Simulation summary

At the r2SCAN+rVV10 level, BeCoZr (P63/mmc, No. 194) shows an atomic volume of 13.6 Å3/atom.

According to DFT-r2SCAN, Cu5Y2Ca3O10 (P4/mmm, No. 123) has an atomic volume of 11.8 Å3/atom.

According to DFT-r2SCAN, Sn3Ir2Rh (Pmc21, No. 26) has an atomic volume of 19.7 Å3/atom.

At the DFT-r2SCAN level, WNb3 (Cmme, No. 67) shows an atomic volume of 17.4 Å3/atom.

At the HSE06+D3 level, Ag2PtO2 (Immm) shows an atomic volume of 13.5 Å3/atom.

According to DFT-r2SCAN, Be6GeO8 (I-42m, No. 121) has an atomic volume of 7.8 Å3/atom.

According to DFT-r2SCAN, Pb3In4Hg2 (P-3m1, No. 164) has an atomic volume of 27.9 Å3/atom.

At the DFT-r2SCAN level, ZnMg2N2 (R-3m, No. 166) shows an atomic volume of 13.7 Å3/atom.

According to r2SCAN+rVV10, TiO4Se (P21/c, No. 14) has an atomic volume of 13.8 Å3/atom.

According to DFT-PBEsol, Sc2Nb2VIn (P4/mmm) has an atomic volume of 18.9 Å3/atom.

At the r2SCAN+rVV10 level, BeHf2GeTe (P-6m2, No. 187) shows an atomic volume of 18.1 Å3/atom.

According to r2SCAN+rVV10, Nb3BiSbTe5 (Fmm2, No. 42) has an atomic volume of 24.3 Å3/atom.

At the DFT-r2SCAN level, W2Ta3B12 (R-3m, No. 166) shows an atomic volume of 9.2 Å3/atom.

At the DFT-r2SCAN level, ZrMgDy14Se6S18 (C2, No. 5) shows an atomic volume of 26.4 Å3/atom.

According to DFT-r2SCAN, Sn16Pt16S15 (P1, No. 1) has an atomic volume of 19.8 Å3/atom.

According to DFT-r2SCAN, Cd4CeSr4LiAs7 (P63/mmc, No. 194) has an atomic volume of 26.1 Å3/atom.